amorphous SiO2 with one OH group to six Si (modelled as Si36O75H6), one Ar atom, at one cell's bottleneck, in a ring of 12 Si and 12 O atoms, centred 2.28 Å from the nearest atom of the undisturbed glass, closest contact Ar to O 2.77 Å by PBE0-D3(BJ) on r²SCAN+rVV10 geometries (remark: not checked against measurements; the glass is a bond-switching model) → permeation barrier (highest point on the lowest-barrier path through the glass, relative to the free gas) 0.47 eV, overall diffusion barrier along the optimal minimum-energy path (MEP) through the glass, referenced to the lowest-energy site 0.74 eV